Formula  Space group  System  Theory  Remark  Result
ZnSnO2(001) surface  P-1  film 13.3 angstroms in thickness  DFT (PBEsol)  -  IP 5.35 eV
delafossite CuLaO2  -  vanadium-for-Cu substitution, 1/8 substitution  DFT-LDA  doubtful: differences from other cells or methods may come from unequal k-meshes, smearings or other settings  largest local spin magnetic moment μ_spin 2.137 μB
CoAuS2(11-20) surface  P6_3/mmc  film 8.3 angstroms in thickness  r2SCAN+rVV10  doubtful: it includes the strain energy of another functional's geometry  specific surface energy 1.10 J m-2
ordered CoPTe0.625Se0.375  P1  -  SOGGA  doubtful: the gap is so narrow that the bands may be inverted  harmonic mean of the directional hole effective masses 0.461 m_e